Computed values

disordered RuO2 layer on Ru(0001), with 3.8 OH per nm² (a model of ruthenium's native oxide), carrying the product of O-H* + MoO2Br2 → O-MoO2Br* + HBr, reaction MoO2Br* + H2 → MoHO2* + HBr, 1.57 nm² cell by rev-vdW-DF2//r2SCAN+rVV10 (remark: not checked against measurements; its electronic state is in doubt; one patch of a glass that a learned potential made) → energy barrier with respect to the adsorbed state 1.37 eV, energy of the transition state with respect to the separated reactants 1.27 eV, final-state energy with products adsorbed, relative to reactants at infinite separation 1.02 eV, energy of the separated products relative to the separated reactants 1.33 eV, ΔE_des (gaseous product) 0.31 eV
bare W(110), reaction Hf(MeCp)2Me2 → C14H19Hf* + H* (by C-H scission; Hf(MeCp)2Me2 = dimethylbis(methylcyclopentadienyl)hafnium) at a full inhibitor layer of acetic acid (bound by AcOH → C2H3O2* + ½ H2; 7.4 per nm²), less one molecule per cell,, 1.48 nm² cell by rev-vdW-DF2//r2SCAN+rVV10 (remark: not checked against measurements; its electronic state is in doubt) → energy barrier with respect to the adsorbed state 2.75 eV
methyl-terminated amorphous SiO2 with residual OH (2.8 Si-CH3 and 1.4 OH per nm²), a model of SiOCH, reaction O-H* + Ir(MeCp)(chd) → O-Ir(MeCp)(chd·H)* (Ir(MeCp)(chd) = (1,3-cyclohexadiene)(methylcyclopentadienyl)iridium), lateral cell area: 1.45 nm² by ωB97M-V//r2SCAN+rVV10 (remark: r2SCAN+rVV10 missed its lab check on barriers; one patch of a glass that a learned potential made; the slab may have a lower form) → energy barrier with respect to the adsorbed state 1.50 eV, energy of the transition state with respect to the separated reactants 0.62 eV
amorphous WO3 with 4.1 OH per nm² (a model of tungsten's native oxide), carrying the product of O-H* + Mo(cht)(CO)3 → O-Mo(CO)3(cht·H)*, reaction Mo(CO)3(cht·H)* + H2 → MoH(CO)3(cht·H)* + H* (with that H on an atom that held the fragment), lateral cell area: 1.46 nm² by rev-vdW-DF2//r2SCAN+rVV10 (remark: not checked against measurements; a lower path may exist; an unconfirmed saddle; one patch of a glass that a learned potential made; the precursor's own reaction is doubtful) → energy barrier with respect to the adsorbed state 1.12 eV, energy of the transition state with respect to the separated reactants 1.02 eV
amorphous TiO2 with 4.1 OH per nm², carrying the product of O-H* + Mo(NtBu)2(NMe2)2 → O-Mo(NtBu)2(NMe2)* + HNMe2, reaction Mo(NtBu)2(NMe2)* + H2 → MoH(NtBu)(NHtBu)(NMe2)* (with further changes of bonds), 1.46 nm² cell by ωB97M-V//r2SCAN+rVV10 (remark: not checked against measurements; one patch of a glass that a learned potential made; other bonds change too; the precursor's own reaction is doubtful) → energy barrier with respect to the adsorbed state 0.59 eV, energy of the transition state with respect to the separated reactants 0.36 eV, energy of the adsorbed products relative to the separated reactants, with surface annealing -1.30 eV
amorphous MoO3 with 4.1 OH per nm² (a model of molybdenum's native oxide), carrying the product of O-H* + Ru(EtCp)(dmpd) → O-Ru(EtCp)* + Hdmpd, reaction Ru(EtCp)* + H2 → RuH(EtCp)* + H* (with that H on an atom that held the fragment), lateral cell area: 1.46 nm² by HSE06-D3(BJ)//r2SCAN+rVV10 (remark: not checked against measurements; from a constrained structure, not a true saddle; one patch of a glass that a learned potential made; the precursor's own reaction is doubtful) → energy barrier with respect to the adsorbed state 0.67 eV, energy of the transition state with respect to the separated reactants 0.55 eV
F/NH-terminated amorphous Si3N4 (4.3 F nm⁻², 4.3 NH nm⁻²), reaction F* + Hf(OtBu)4 → OtBu* + HfF(OtBu)3 (Hf(OtBu)4 = tetrakis(tert-butoxo)hafnium), lateral cell area: 1.16 nm² by optB88-vdW//r2SCAN+rVV10 (remark: r2SCAN+rVV10 missed its lab check on barriers; crowded by its periodic images; its edge-sharing tetrahedra may be unusually reactive; one patch of a glass that a learned potential made; the slab has a lower form) → energy barrier with respect to the adsorbed state 1.28 eV, energy of the transition state with respect to the separated reactants -0.33 eV
TiN(111) with θ(O) = 1 at the next N sites and θ(H) = 1/3 on top of the O, reaction O-H* + Ru(C6H6)(chd) → O-Ru(chd)(C6H6·H)* (Ru(C6H6)(chd) = (benzene)(1,3-cyclohexadiene)ruthenium), lateral cell area: 0.93 nm² by RPBE//r2SCAN+rVV10 (remark: r2SCAN+rVV10 missed its lab check on barriers) → energy barrier with respect to the adsorbed state 2.49 eV, energy of the transition state with respect to the separated reactants 2.68 eV